We ran r2SCAN with HSE06 band edges on O vacancy in diopside (CaMgSi2O6) [C2/c] (site 8f at 0.14 0.25 0.68, in the growth that favours it most) (remark: further charges may be stable) and found that its formation energy with Fermi level at valence band top (charge +2) is -5.94 eV, its formation energy with Fermi level at valence band top (charge +1) is -1.84 eV and its formation energy with Fermi level at valence band top (charge 0) is 1.27 eV.
We ran r2SCAN with HSE06 band edges on a N vacancy in Ba2MgC6O6N6 [R-3, rhombohedral] (μ_i fixed by the host's decomposition phases) (remark: further charges may be stable) and found that its formation energy with Fermi level at valence band top (charge +1) is -0.56 eV, its formation energy with Fermi level at valence band top (charge 0) is 2.46 eV and its formation energy with Fermi level at valence band top (charge -1) is 6.55 eV.